{"compound": "Rb3Ca2Cl7", "space_group": "I4/mmm", "system": "+2% biaxial strain in the (110) plane", "method": "DFT-PBEsol", "hole eff. mass (directional harmonic avg.) [m_0]": 2.259, "elastic strain energy [meV per atom]": 2.317, "mean in-plane stress (negative in compression) [GPa]": 0.644}
{"compound": "SnHfSe4", "space_group": "P-3m1", "system": "-0.8% isotropic strain within the (0001) plane", "method": "PBE+D3(BJ)", "remark": "doubtful: the gap is so narrow that the bands may be inverted", "hole eff. mass (directional harmonic avg.) [m_0]": 0.267}
{"compound": "h-BN", "space_group": "P63/mmc", "method": "rev-vdW-DF2", "remark": "doubtful", "hole eff. mass (directional harmonic avg.) [m_0]": 0.931}
{"compound": "W3MoO8", "space_group": "P-6m2", "method": "DFT-PBEsol", "remark": "doubtful: the gap is so narrow that the bands may be inverted", "hole eff. mass (directional harmonic avg.) [m_0]": 0.464}
{"compound": "SnHfLaNaO6", "space_group": "I-4", "system": "under uniaxial strain of +1.6% in the [110] direction", "method": "MS2", "remark": "doubtful", "hole eff. mass (directional harmonic avg.) [m_0]": 1.790}
{"compound": "TaScO4", "space_group": "Cmmm", "method": "DFT-PBEsol", "hole eff. mass (directional harmonic avg.) [m_0]": 2.114, "Hill shear modulus [GPa]": 95.22, "E_Hill [GPa]": 247.1, "Poisson's ratio (Hill)": 0.297, "polycrystalline longitudinal sound velocity [km s⁻¹]": 6.977}
{"compound": "In6P5As", "space_group": "P3m1", "method": "vdW-DF-C09", "remark": "doubtful: the gap is so narrow that the bands may be inverted", "hole eff. mass (directional harmonic avg.) [m_0]": 0.086}
{"compound": "Al2BiLaO6", "space_group": "I-42m", "method": "WC", "remark": "doubtful", "hole eff. mass (directional harmonic avg.) [m_0]": 1.242}
{"compound": "ordered PbZr0.5Hf0.5O3", "space_group": "P4/mmm", "system": "at a pressure of 9 GPa", "method": "DFT-PBE", "remark": "doubtful", "hole eff. mass (directional harmonic avg.) [m_0]": 0.463}
{"compound": "ordered W0.5Mo0.5Te2", "space_group": "P-6m2", "method": "PW91", "remark": "doubtful", "hole eff. mass (directional harmonic avg.) [m_0]": 0.549}
{"compound": "ordered Hf0.6Zr0.4S2", "system": "nanosheet", "method": "DFT-PBEsol", "hole eff. mass (directional harmonic avg.) [m_0]": 0.240}
{"compound": "Mg2GaAl3O8", "space_group": "Cm", "system": "+2.4% uniaxial strain along [010]", "method": "DFT-PBEsol", "hole eff. mass (directional harmonic avg.) [m_0]": 1.166, "elastic strain energy [meV per atom]": 2.548, "axial stress under uniaxial loading (tensile positive) [GPa]": 3.458}
{"compound": "ZnCd2F6", "space_group": "Immm", "system": "at a pressure of 3 GPa", "method": "DFT-PBE", "remark": "doubtful", "hole eff. mass (directional harmonic avg.) [m_0]": 3.217}
{"compound": "ordered Cd0.5Mg0.5Te", "space_group": "P3m1", "method": "PBE+D3(BJ)", "hole eff. mass (directional harmonic avg.) [m_0]": 0.316}
{"compound": "Bi2As4SeTe8", "space_group": "Cm", "method": "r²SCAN+rVV10", "hole eff. mass (directional harmonic avg.) [m_0]": 0.205}
{"compound": "ordered Sn0.5Ge0.5Se", "space_group": "Pmc21", "system": "under uniaxial strain of -2% in the [100] direction", "method": "DFT-PBE", "hole eff. mass (directional harmonic avg.) [m_0]": 0.352}
{"compound": "α-GeSe", "space_group": "Pnma", "system": "-1.5% uniaxial strain along [001]", "method": "r²SCAN+rVV10", "remark": "doubtful", "hole eff. mass (directional harmonic avg.) [m_0]": 0.369}
{"compound": "Lu2SiO5", "space_group": "P21/c", "system": "-2.25% biaxial strain in the (001) plane", "method": "DFT-PBE", "hole eff. mass (directional harmonic avg.) [m_0]": 2.034, "mean in-plane stress (negative in compression) [GPa]": -6.279}
{"compound": "ordered Hf0.5Zr0.5Cl4", "space_group": "P-1", "system": "-3.6% (100) biaxial strain, out-of-plane dimension fixed", "method": "PBE+D3(BJ)", "remark": "doubtful", "hole eff. mass (directional harmonic avg.) [m_0]": 1.487}
{"compound": "SnTiSi2O8", "space_group": "C2", "system": "same cell size and shape as SnSi2GeO8", "method": "DFT-r2SCAN", "hole eff. mass (directional harmonic avg.) [m_0]": 3.306}
{"compound": "AlBN2", "space_group": "P-6m2", "method": "rev-vdW-DF2", "remark": "doubtful", "hole eff. mass (directional harmonic avg.) [m_0]": 1.224}
{"compound": "ordered Ge1.5Si1.5N4", "space_group": "P-6", "method": "PBE+D3", "remark": "doubtful", "hole eff. mass (directional harmonic avg.) [m_0]": 1.529}
{"compound": "BiMn2Br", "space_group": "P3m1", "method": "DFT-PBE", "hole eff. mass (directional harmonic avg.) [m_0]": 0.429, "maximum atom-resolved spin moment [Bohr magnetons]": 3.941}
{"compound": "hexagonal Li3Sb", "method": "rSCAN", "hole eff. mass (directional harmonic avg.) [m_0]": 0.454}
{"compound": "Al2BiLuO6", "space_group": "P4/mmm", "method": "DFT-PBE", "remark": "doubtful", "hole eff. mass (directional harmonic avg.) [m_0]": 1.043}
{"compound": "TaHf2IrO8", "space_group": "Cmm2", "method": "TPSS", "hole eff. mass (directional harmonic avg.) [m_0]": 1.745}
{"compound": "HfAl2SrO6", "space_group": "R32", "method": "DFT-PBEsol", "remark": "doubtful", "hole eff. mass (directional harmonic avg.) [m_0]": 1.068}
{"compound": "ordered Mg0.75Zn0.25Te0.875Se0.125", "space_group": "Imm2", "system": "-0.75% isotropic strain within the (001) plane", "method": "DFT-PBEsol", "hole eff. mass (directional harmonic avg.) [m_0]": 0.284, "elastic strain energy [meV per atom]": 0.882, "mean in-plane stress (negative in compression) [GPa]": -0.740}
{"compound": "thenardite (Na2SO4)", "space_group": "Fddd", "system": "+1.5% isotropic strain within the (001) plane", "method": "WC", "remark": "doubtful", "hole eff. mass (directional harmonic avg.) [m_0]": 5.804}
{"compound": "ordered GaP0.4As0.4Sb0.2", "space_group": "R3m", "method": "DFT-r2SCAN", "remark": "doubtful: the gap is so narrow that the bands may be inverted", "hole eff. mass (directional harmonic avg.) [m_0]": 0.176}
{"compound": "ZrSi2O6", "space_group": "C222", "system": "+2.4% (001) biaxial strain, out-of-plane dimension fixed", "method": "DFT (LDA)", "remark": "doubtful", "hole eff. mass (directional harmonic avg.) [m_0]": 2.321}
{"compound": "ordered MgS0.5Se0.5", "space_group": "P3m1", "method": "DFT-r2SCAN", "hole eff. mass (directional harmonic avg.) [m_0]": 0.838}